According to r2SCAN + SOC, p-type carriers in holmium oxysulfide (Ho2O2S) [P-3m1] has a thermopower at 600 K for a doping level of 1e+18 cm⁻³ of 674 μV/K, a thermopower at 600 K for a doping level of 1e+19 cm⁻³ of 476 μV/K, a thermopower at 600 K for a doping level of 1e+20 cm⁻³ of 283 μV/K and a thermopower at 600 K for a doping level of 1e+21 cm⁻³ of 112 μV/K.

According to r2SCAN + SOC, p-type carriers in rock-salt strontium polonide has a thermopower at 600 K for a doping level of 1e+18 cm⁻³ of 512 μV/K, a thermopower at 600 K for a doping level of 1e+19 cm⁻³ of 317 μV/K, a thermopower at 600 K for a doping level of 1e+20 cm⁻³ of 141 μV/K and a thermopower at 600 K for a doping level of 1e+21 cm⁻³ of 44 μV/K.

At the r2SCAN + SOC level, electrons in CaAs [P-62m] (remark: The undoped crystal's own electrons and holes change the coefficient by 10 μV/K or more up to 10¹⁹ per cm³ at 300 K, up to 10²⁰ at 600 K and up to 10²⁰ at 900 K, and the second set's often at heavier doping and lower temperature too. Those values hang on the gap, and on giving electrons and holes the same relaxation time. r2SCAN can close a real gap. HSE06 gives these bands a gap of 0.27 eV) shows a thermopower at 600 K for a doping level of 1e+18 cm⁻³ of -145 μV/K, a thermopower at 600 K for a doping level of 1e+19 cm⁻³ of -162 μV/K, a thermopower at 600 K for a doping level of 1e+20 cm⁻³ of -177 μV/K and a thermopower at 600 K for a doping level of 1e+21 cm⁻³ of -75 μV/K.

At the HSE06 + SOC level, negative charge carriers (e⁻) in ordered Sn0.5Ge0.5Te [R-3m] shows a thermopower at 600 K for a doping level of 1e+18 cm⁻³ of -40 μV/K, a thermopower at 600 K for a doping level of 1e+19 cm⁻³ of -297 μV/K, a thermopower at 600 K for a doping level of 1e+20 cm⁻³ of -202 μV/K and a thermopower at 600 K for a doping level of 1e+21 cm⁻³ of -128 μV/K.

At the HSE06 + SOC level, negative charge carriers (e⁻) in chalcostibite copper antimony disulphide shows a thermopower at 600 K for a doping level of 1e+18 cm⁻³ of -702 μV/K, a thermopower at 600 K for a doping level of 1e+19 cm⁻³ of -504 μV/K, a thermopower at 600 K for a doping level of 1e+20 cm⁻³ of -308 μV/K and a thermopower at 600 K for a doping level of 1e+21 cm⁻³ of -125 μV/K.

At the r2SCAN + SOC level, p-type carriers in ordered Ga0.2Al0.8P [Imm2] shows a thermopower at 600 K for a doping level of 1e+18 cm⁻³ of 671 μV/K, a thermopower at 600 K for a doping level of 1e+19 cm⁻³ of 473 μV/K, a thermopower at 600 K for a doping level of 1e+20 cm⁻³ of 278 μV/K and a thermopower at 600 K for a doping level of 1e+21 cm⁻³ of 104 μV/K.

According to HSE06 + SOC, holes in HgZnSe2 [Pna21] has a thermopower at 600 K for a doping level of 1e+18 cm⁻³ of 583 μV/K, a thermopower at 600 K for a doping level of 1e+19 cm⁻³ of 387 μV/K, a thermopower at 600 K for a doping level of 1e+20 cm⁻³ of 203 μV/K and a thermopower at 600 K for a doping level of 1e+21 cm⁻³ of 74 μV/K.

At the HSE06 + SOC level, electrons in InTaO4 [C2/m] shows a thermopower at 600 K for a doping level of 1e+18 cm⁻³ of -541 μV/K, a thermopower at 600 K for a doping level of 1e+19 cm⁻³ of -344 μV/K, a thermopower at 600 K for a doping level of 1e+20 cm⁻³ of -163 μV/K and a thermopower at 600 K for a doping level of 1e+21 cm⁻³ of -54 μV/K.

According to r2SCAN + SOC, electrons in AgInTe2 [I-42d] (remark: The undoped crystal's own electrons and holes change the coefficient by 10 μV/K or more up to 10¹⁸ per cm³ at 900 K, and the second set's often at heavier doping and lower temperature too. Those values hang on the gap, and on giving electrons and holes the same relaxation time. r2SCAN usually makes a gap too narrow. HSE06 gives these bands a gap of 0.79 eV) has a thermopower at 600 K for a doping level of 1e+18 cm⁻³ of -242 μV/K and a thermopower at 600 K for a doping level of 1e+19 cm⁻³ of -102 μV/K.

According to HSE06 + SOC, electrons in K2ZnSi2O6 [C2221] has a thermopower at 600 K for a doping level of 1e+18 cm⁻³ of -482 μV/K, a thermopower at 600 K for a doping level of 1e+19 cm⁻³ of -287 μV/K and a thermopower at 600 K for a doping level of 1e+20 cm⁻³ of -116 μV/K.

According to r2SCAN + SOC, p-type carriers in NbLi5O5 [C2/m] has a thermopower at 600 K for a doping level of 1e+18 cm⁻³ of 811 μV/K, a thermopower at 600 K for a doping level of 1e+19 cm⁻³ of 612 μV/K, a thermopower at 600 K for a doping level of 1e+20 cm⁻³ of 415 μV/K and a thermopower at 600 K for a doping level of 1e+21 cm⁻³ of 221 μV/K.

According to r2SCAN + SOC, p-type carriers in CuCsO [Cmcm] (remark: The undoped crystal's own electrons and holes change the coefficient by 10 μV/K or more up to 10¹⁸ per cm³ at 900 K, and the second set's often at heavier doping and lower temperature too. Those values hang on the gap, and on giving electrons and holes the same relaxation time. r2SCAN usually makes a gap too narrow. HSE06 gives these bands a gap of 2.20 eV) has a thermopower at 600 K for a doping level of 1e+18 cm⁻³ of 702 μV/K, a thermopower at 600 K for a doping level of 1e+19 cm⁻³ of 504 μV/K, a thermopower at 600 K for a doping level of 1e+20 cm⁻³ of 308 μV/K and a thermopower at 600 K for a doping level of 1e+21 cm⁻³ of 117 μV/K.